Formula & Symmetry & Method & Average electron effective mass [m_e] \\
\hline
Al₄NP₃ & R3m & PBE & 0.18 \\